Calculated properties

Cu5Sb (C2/m) by SevenNet-0 (machine-learned potential) => modulus of rigidity (Hill average) 25.29 GPa, Young's modulus (Voigt–Reuss–Hill average) 71.05 GPa, ν_VRH 0.405, speed of sound (longitudinal, polycrystalline) 4.208 km/s, isotropic aggregate V_S 1.684 km/s, elastic Debye temperature θ_D 237.7 K
Zr-Ta-Co-Ni compound ZrTaCoNi₃ (R3m, No. 160) by EAM (force field) => modulus of rigidity (Hill average) 67.57 GPa, Young's modulus (Voigt–Reuss–Hill average) 177.9 GPa, maximum zone-centre vibrational frequency of the computational cell 397.7 1/cm, alloy formation enthalpy from the F4̄3m parent compounds ZrTaCo₄ and ZrTaNi₄ 0.920 meV atom⁻¹, ν_VRH 0.317, speed of sound (longitudinal, polycrystalline) 4.854 km/s
BeCdP₄Si₂ (I4̄, No. 82) by PET-OMat-S+D3(BJ) (machine-learned potential) => modulus of rigidity (Hill average) 51.06 GPa, Young's modulus (Voigt–Reuss–Hill average) 128.7 GPa, second-order elastic constant C11 137.0 GPa, second-order elastic constant C12 64.89 GPa, second-order elastic constant C13 66.74 GPa, second-order elastic constant C33 133.1 GPa
silver gallium sulfide (AgGaS₂) (P3m1, No. 156) by DFT-HSE06 => modulus of rigidity (Hill average) 18.84 GPa, Young's modulus (Voigt–Reuss–Hill average) 52.31 GPa, second-order elastic constant C11 102.0 GPa, second-order elastic constant C12 71.39 GPa, second-order elastic constant C13 47.39 GPa, second-order elastic constant C33 176.0 GPa [observed: AgGaS2 (I-42d): shear modulus 19 GPa, Young's modulus 52 GPa]
BaBr₂MgS₂Sr (Cmcm, No. 63) by PET-MAD-S 1.6 (machine-learned potential) => modulus of rigidity (Hill average) 18.11 GPa, Young's modulus (Voigt–Reuss–Hill average) 47.21 GPa, maximum zone-centre vibrational frequency of the computational cell 383.4 1/cm, alloy formation enthalpy from the I4/mmm parent compounds Ba₂MgS₂Br₂ and Sr₂MgS₂Br₂ 4.977 meV atom⁻¹, ν_VRH 0.304, speed of sound (longitudinal, polycrystalline) 4.020 km/s
AlInIr₂Rh₂Zn₂ (P4̄2m, No. 111) by MACE-MPA-0 (machine-learned potential) => modulus of rigidity (Hill average) 78.24 GPa, Young's modulus (Voigt–Reuss–Hill average) 204.8 GPa, maximum zone-centre vibrational frequency of the computational cell 293.8 1/cm, alloy formation enthalpy from the P4̄3m parent compounds IrRhZnAl and IrRhZnIn 27.41 meV atom⁻¹, ν_VRH 0.309, speed of sound (longitudinal, polycrystalline) 4.810 km/s
barium strontium lutetium oxide (Ba₂SrLu₄O₉) (R3, No. 146) by MACE-MPA-0 (machine-learned potential) => modulus of rigidity (Hill average) 56.49 GPa, Young's modulus (Voigt–Reuss–Hill average) 145.2 GPa, second-order elastic constant C11 204.2 GPa, second-order elastic constant C12 85.05 GPa, second-order elastic constant C13 54.71 GPa, second-order elastic constant C33 218.0 GPa
tantalum tungsten molybdenum phosphide (TaW₂MoP₄) (P6̄m2, No. 187) by SevenNet-l3i5 (machine-learned potential) => modulus of rigidity (Hill average) 93.89 GPa, Young's modulus (Voigt–Reuss–Hill average) 248.6 GPa, second-order elastic constant C11 300.4 GPa, second-order elastic constant C12 170.2 GPa, second-order elastic constant C13 194.1 GPa, second-order elastic constant C33 451.0 GPa
ClCsHRb (R3m, No. 160) by PBEsol+D3(BJ) => modulus of rigidity (Hill average) 8.19 GPa, Young's modulus (Voigt–Reuss–Hill average) 20.65 GPa, second-order elastic constant C11 22.89 GPa, second-order elastic constant C12 7.80 GPa, second-order elastic constant C13 11.19 GPa
Cu-Au-Ag compound CuAuAg₃ (C2/c, No. 15) by MACE-MPA-0 (machine-learned potential) => modulus of rigidity (Hill average) 25.09 GPa, Young's modulus (Voigt–Reuss–Hill average) 69.31 GPa, maximum zone-centre vibrational frequency of the computational cell 166.9 1/cm, ν_VRH 0.381, speed of sound (longitudinal, polycrystalline) 3.374 km/s, isotropic aggregate V_S 1.479 km/s
Co₄P₄SeTe₃ (Pc, No. 7) by SevenNet-0 (machine-learned potential) => modulus of rigidity (Hill average) 34.38 GPa, Young's modulus (Voigt–Reuss–Hill average) 92.86 GPa, maximum zone-centre vibrational frequency of the computational cell 336.0 1/cm, alloy formation enthalpy from the Pbca parent compounds CoPSe and CoPTe 9.558 meV atom⁻¹, ν_VRH 0.350, speed of sound (longitudinal, polycrystalline) 4.616 km/s
zirconium tantalum niobium nitride (ZrTa₂NbN₄) (P6̄m2, No. 187) by SevenNet-l3i5 (machine-learned potential) => modulus of rigidity (Hill average) 151.2 GPa, Young's modulus (Voigt–Reuss–Hill average) 394.0 GPa, second-order elastic constant C11 536.6 GPa, second-order elastic constant C12 239.7 GPa, second-order elastic constant C13 228.7 GPa, second-order elastic constant C33 530.7 GPa